We ran DFT (PBE) on PtNi3SiGe3 (Pm) and found that its d_min(Pt–first shell) is 2.459 Å and its longest Pt bond length in the first coordination shell is 2.880 Å.